| Formula | System | Functional | Shortest nonbonded distance from adsorbate H to surface Si [Å] | Largest change in Co-C bond length on adsorption [Å] | Largest change in C-C bond length on adsorption [Å] |
|---|---|---|---|---|---|
| CoCp2 adsorbed on α-cristobalite SiO2(101) with 4.9 F per nm² | molecular adsorbate, areal density 0.61 nm⁻² | r2SCAN+rVV10 | 2.95 | 0.068 | -0.031 |